DFT results

compound; space group; case; theory; remark; result; experiment
ordered Ga0.75Al0.25As; Pm; +3% shear, axes [001] and [100]; DFT-PBE; -; effective mass of electrons 0.04 mₑ; -
Ge4S3Se5; C2; +2% biaxial strain in the (001) plane; DFT (r2SCAN); -; hole eff. mass (directional harmonic avg.) 1.714 mₑ; -
Ti2Ta2Co2C; I-4m2; -; DFT-PBE; -; mean atomic volume 14 Å³/atom; -
BeHfSi; P63/mmc; -; PET-MAD-S 1.6 (machine-learned potential); -; mean atomic volume 14 Å³/atom; -
rhenium (Re); P63/mmc; +3% [0001] uniaxial strain, lateral dimensions fixed; EAM (force field); -; "energy relative to the unstrained structure 27.24 meV per atom; uniaxial tensile stress (negative in compression) 19.42 GPa"; -
HfSnSO; P3m1; -; hybrid DFT (HSE06); -; theoretical band gap 0.0 eV; -
InGaSe2; -; sheet; PBEsol+D3; doubtful; VBM depth below vacuum 5.8 eV; -
3C-silicon carbide; F-43m; ε_[001] = -1.5%, uniaxial; non-SCC DFTB (tight binding); -; "energy relative to the unstrained structure 2.634 meV per atom; uniaxial tensile stress (negative in compression) -5.328 GPa"; -
Ba3ZrTi2O9; P4mm; biaxially strained by +1% in the (001) plane; SCAN; doubtful: the cell isn't fully relaxed; "energy relative to the unstrained structure 2.575 meV per atom; average in-plane stress (tensile positive) 3.255 GPa"; -
zinc oxide (ZnO); -; 2D form, biaxial in-plane strain ε = +0.75%; HSE06@PBE; -; theoretical E_g^dir 4.834 eV; -
cesium auride (CsAu); Pm-3m; ε_[111] = -2.25%, uniaxial; DFT (r2SCAN); -; effective mass of electrons 0.21 mₑ; -
NbWS4; -; sheet, +2.4% biaxial strain in its plane; DFT-PBE; -; "density of states within about 0.2 eV of the Fermi energy 0.416 states/eV per atom; energy relative to the unstrained structure 15.45 meV per atom; mean normal membrane stress (tension positive) 3.425 N/m"; -
Ga8P7As; Cm; -; MACE-MPA-0+D3(BJ) (machine-learned potential); -; formation energy per atom -0.4 eV per atom; -
ordered MoSe1.5Te0.5; P3m1; biaxially strained by -2.4% in the (0001) plane; GLLB-SC; doubtful; hole eff. mass (directional harmonic avg.) 0.937 mₑ; -
B2 ScAl; Pm-3m; -1.5% biaxial strain parallel to (001), zero out-of-plane strain; DFT-PBEsol; without LO-TO splitting; highest optical phonon frequency at Γ 305 cm-1; -
CsSr2AsCl2; P-6m2; +0.75% shear, axes [0001] and [1-100]; DFT-PBEsol; -; lowest zone-center optical phonon frequency (negative if imaginary) 33.87 cm-1; -
ordered Ge0.5Si0.5O2; C2; ε_[001] = -1.5%, uniaxial; DFT-PBEsol; -; "lattice constant a 8.961 Å; unit-cell parameter b 5.061 Å; lattice constant c 8.298 Å; density ρ 2.908 g/cc; mean nearest-neighbour distance 1.673 Å; minimum first-shell distance around Si 1.617 Å"; -
B2 CoFe; Pm-3m; at 3 GPa; DFT (LDA); -; magnetization M 2.1 μ_B/atom; CoFe (ordered CsCl type, Pm-3m) at ambient pressure: saturation moment per atom 2.5 μB (298 K, atomically ordered, approximate value)
ScCoPd; Imma; -; DFT-PBE; -; theoretical band gap 0.0 eV; -
cubic Mn3Ga; Fm-3m; spins alternating (110) planes; DFT-PBEsol; -; mean atomic volume 11 Å³/atom; -
CoCuAl3; I4mm; -; DFT-PBE; -; mean atomic volume 13 Å³/atom; -
InGa2Sb3; Imm2; -; PET-MAD-S 1.6 (machine-learned potential); -; formation energy per atom -0.2 eV per atom; -
W2MoS6; -; 2D form, +0.8% in-plane uniaxial strain perpendicular to the shortest lattice vector; Stillinger-Weber (force field); -; "energy relative to the unstrained structure 0.640 meV per atom; 2D uniaxial stress σ (positive in tension) 0.903 N/m"; -
Pb6SnS7; R-3m; under an applied pressure of 1.5 GPa; WC; doubtful: the gap is so narrow that the bands may be crossed or inverted; theoretical E_g^dir 0.118 eV; -
ordered SnS1.5Se0.5; P3m1; biaxially strained by +1.5% in the (11-20) plane; PBE0@PBE; -; theoretical E_g^dir 2.503 eV; -
Li3Cd; Fm-3m; -; DFT-PBEsol; doubtful: the k-mesh, or the interpolation on it, may be too coarse; "density of states within about 0.2 eV of the Fermi energy 0.443 states/eV per atom; average Fermi velocity 7.845 10⁵ m/s"; -
ordered Ge0.25Si0.75O2; P3; +2.4% biaxial strain parallel to (0001), zero out-of-plane strain; PET-OMAD-S (machine-learned potential); -; "energy relative to the unstrained structure 3.832 meV per atom; average in-plane stress (tensile positive) 1.485 GPa"; -
WV3SeTe7; Pm; biaxially strained by +1% in the (001) plane; r2SCAN+rVV10; -; "lattice constant a 6.404 Å; unit-cell parameter b 3.486 Å; lattice constant c 13.17 Å; density ρ 7.390 g/cc; mean nearest-neighbour distance 2.658 Å; minimum first-shell distance around Te 2.628 Å"; -
NbSi5C6; P3m1; -; GFN1-xTB (tight binding); -; density of states within about 0.4 eV of the Fermi energy 0.297 states/eV per atom; -
TiMo2ReS8; Imm2; -0.5% uniaxial strain along [100]; vdW-DF-C09; -; "density of states within about 0.4 eV of the Fermi energy 0.188 states/eV per atom; energy relative to the unstrained structure 0.294 meV per atom; uniaxial tensile stress (negative in compression) -1.055 GPa"; -
ReMnPt4Ga2; R-3m; -; WC; doubtful: it includes the strain energy of another functional's geometry; formation energy per atom -0.1 eV per atom; -
Rh3Pb2S2; R-3m; -; DFT (LDA); -; density of states within about 0.2 eV of the Fermi energy 0.503 states/eV per atom; -